At the DD-PBE0 on HSE06 geometries level, Y on the Hf site adjacent to Si on the Hf site in polar orthorhombic hafnium(IV) oxide in Pca21, no. 29 (charge 0, spin 1/2, about C1 symmetry) (remark: a lower, rearranged state exists; the electron may be partly the host's own) shows a total hafnium spin population of -0.03 electrons, a total oxygen spin population of 1.03 electrons, a total silicon spin population of 0.00 electrons and a total yttrium spin population of 0.00 electrons.